Computed values

formula	symmetry	theory	result	experiment
glaserite-type rubidium lutetium double phosphate	-	r2SCAN	D_calc 4.61 g/cm3; E_hull (compound itself excluded from the hull) -38 meV per atom; cohesive energy (E_coh) 5.34 eV atom⁻¹	-
Ca5Ge3H	I4/mcm	r2SCAN	largest site-resolved magnetic moment 0.10 μB; saturation magnetization 0.05 T; absolute value of the spin polarization at E_F 42 %; energy advantage of parallel spin alignment over the best alternative arrangement 7 meV per magnetic atom	-
dimercury dichloride (HgCl)	Cmcm	HSE06	calculated energy band gap 3.35 eV	HgCl (I4/mmm): band gap 3.5 eV
LuThPd2	Amm2	PBEsol, quasi-harmonic to first order	average linear thermal expansion coefficient at 300 K (PBEsol) 9.5 ppm/°C; average α_L (PBEsol, 300–1000 K) 9.6 ppm/°C; average Grüneisen parameter at 300 K (PBEsol) 1.58	-
Hg2As3I	C2/c	r2SCAN+D4	calculated energy band gap 1.03 eV	-
CuBS2	Pmc21	r2SCAN	D_calc 4.07 g/cm3; E_hull (compound itself excluded from the hull) 44 meV per atom; cohesive energy (E_coh) 4.40 eV atom⁻¹	-
K2SrCdBi2	Pmc21	r2SCAN+rVV10	enthalpy of formation -0.69 eV atom⁻¹	-
Sc2MnIr5B2	P4/mbm	r2SCAN	net magnetic moment μ 0.00 Bohr magnetons per atom	saturation moment per atom 0.12 μB (approximate)